At the r2SCAN level, Zr2Sn3 [C2/m] shows a CIELAB lightness L* of 80, an a* of 1, a b* coordinate in CIELAB colour space of 0.00 and a C* (CIELAB color) of 1.